We ran rev-vdW-DF2//r2SCAN+rVV10 on SiCl$_4$ adsorption on the bare tetragonal-phase SrTiO$_3$(001) slab, SrO termination (non-dissociative adsorption, θ = 0.83 nm⁻²) (remark: not checked against measurements; the real surface's reconstruction is left out; a bond of the surface opens) and found that its adsorption energy (negative if bound) is -3.06 eV.

We ran r2SCAN+rVV10 on ZrO$_2$ in the tetragonal P42/nmc phase with 6.25% yttrium and 6.25% tantalum substitution on the cation sublattice (unstressed, disorder represented by a single Zr$_{28}$Y$_2$Ta$_2$O$_{64}$ quasirandom cell) and found that its effective coordination number of oxygen is 3.2 and its d$_{mean}$(O), bond length is 2.146 Å.

When the reaction [C2H5O]* + HfCl4 → Cl* + [C2H5O]HfCl3 at a full inhibitor layer of ethanol (bound by EtOH + OH* → C2H5O* + H2O; 4.7 per nm²) on amorphous Ta$_2$O$_5$ with 4.7×10¹⁴ OH/cm² (10 Pa gas pressure, 1.27 nm² cell) is calculated with transition-state theory on rev-vdW-DF2//r2SCAN+rVV10 (remark: not checked against measurements; in the adsorbed product the ligand only bridges to the surface; one patch of a glass that a learned potential made; the slab has a lower form; with estimated vibrations), the E$_a$ for desorption of the gaseous product (Arrhenius, 250 °C) is 0.98 eV and the common logarithm of k$_{des}$ in s⁻¹ for the volatile product at 250 °C is 9.8.

We ran r2SCAN-D4//ωB97X-D3(BJ) on the reaction OCH$_3$(g) → CH$_3$(g) + O(g) (parent molecule: methoxy radical) (remark: not checked against measurements) and found that its energy required to break the bond at T = 0 K is 3.89 eV.

When Mo((CH3)3CN)2(N(CH3)2)2(NH2) adsorbed on Mo/N-terminated β-Mo2N(001) is calculated with rev-vdW-DF2, the net Bader charge of the adsorbate is -1.47 e, the ΔWF on adsorption, 1.62 nm² per adsorbate is -0.84 eV and the highest harmonic wavenumber of the adsorbate is 3435 1/cm.

When ring opening of adsorbed cyclo[C(CH$_2$CH$_3$)(O)CCCHCHCH] to CH$_3$CH$_2$C(O)CCCHCHCH* on Mo(321) is calculated with r2SCAN+rVV10//rev-vdW-DF2 (remark: not checked against measurements), the reaction energy E$_{rxn}$, non-interacting separate adsorbates is -0.31 eV.

When the gas-phase dissociation AlMe2(NMe2)⁺ → AlMe2⁺ + NMe2 is calculated with ωB97M-V//ωB97X-D3(BJ) (remark: not checked against measurements), the dissociation energy at 0 K is 2.44 eV.

We ran ωB97M-V//ωB97X-D3(BJ) on the gas-phase dissociative ionization e⁻ + ZnEt(NiPr2) → ZnEt + NiPr2⁺ (rearranged) + 2 e⁻ (remark: not checked against measurements) and found that its thermochemical onset at 0 K is 8.16 eV.